formula; case; theory; remark; result
gaseous Co(CO); name: carbonylcobalt; ωB97X-D3(BJ); -; zero-point energy 0.205 eV
OH on H-terminated diamond(100)-(2×1), one H per dimer atom; coverage 0.99 per nm², reacted: OH2 (with H from the surface, unbound); RPBE-D3//r2SCAN+rVV10; not checked against measurements; ΔE_ads, reactive, from the gas phase (exothermic < 0) -0.98 eV
an isolated pair of neutral C and Mg atoms; lowest electronic state found, relative to the separate atoms; scalar-relativistic CCSD(T); not checked against measurements; "interaction energy at a separation of 0.3 Å 808.7 eV; interaction energy at a separation of 0.35 Å 571.1 eV; interaction energy at a separation of 0.4 Å 409.2 eV; interaction energy at a separation of 0.45 Å 297.8 eV; interaction energy at a separation of 0.5 Å 219.9 eV; interaction energy at a separation of 0.6 Å 125.9 eV"
Si(110) surface with its remaining dangling bonds terminated by H; reaction SiH3Cl(g) → SiH3* + Cl* (dissociative adsorption) at two bonded surface atoms (bare Si and bare Si), A = 1.25 nm² per surface cell; transition-state theory on rev-vdW-DF2//r2SCAN+rVV10; r2SCAN+rVV10 missed its lab check on barriers; "base-10 logarithm of the rate constant (s⁻¹) at 800 °C, with the adsorbed state as the initial state 11.0; base-10 logarithm of the rate constant (s⁻¹) at 1000 °C, with the adsorbed state as the initial state 11.1"